When Cs$_4$BiBr$_3$ (#12) is calculated with r²SCAN+rVV10 (remark: without LO-TO splitting), the top optical phonon is 128 cm-1. We ran r²SCAN on ordered RbW$_{1.5}$Mo$_{1.5}$S$_3$ (#174) and found that its energy of formation is -0.85 eV/atom. When Ba$_2$NdAlO$_5$ (#4) is calculated with HSE, the density is 5.74 g/cm³ and the energy above competing phases is 13 meV/atom. When ordered BaPTe$_{0.5}$S$_{2.5}$ (#2) is calculated with HSE, the theoretical band gap is 2.69 eV. When Zr$_2$Pd$_3$AgIn$_2$ (#160) is calculated with r²SCAN, the density is 9.59 g/cm³, the cohesive energy is 4.53 eV/atom and the states at Fermi level is 0.59 per eV per atom. We ran r²SCAN+U on NaCaVF5 (Cc) and found that its largest atomic moment is 2.21 μB, its magnetisation is 0.00 T and its lead of parallel spins over the best other order is -5 meV per magnetic atom. When NaBaSb (#129) is calculated with HSE, the theoretical least direct gap is 1.12 eV. We ran r²SCAN+rVV10 on PdBrF (#156) and found that its energy of formation is -0.88 eV/atom. Experiment gives MgTiO3 (R-3) a band gap of 3.7 eV (298 K). When geikielite (MgTiO3) (R-3) is calculated with an optimally tuned hybrid, the theoretical band gap is 5.98 eV. When Sm$_2$(O$_2$)$_3$ (#167) is calculated with HSE (remark: 4f levels left out), the theoretical band gap is 5.59 eV. When Mn2FeO4 (C2/c) is calculated with r²SCAN, the density is 4.98 g/cm³, the energy above competing phases is 13 meV/atom and the cohesive energy is 5.14 eV/atom. When LiAlSiS$_4$ (#7) is calculated with r²SCAN+rVV10, the density is 2.17 g/cm³, the energy above competing phases is 15 meV/atom and the cohesive energy is 4.36 eV/atom.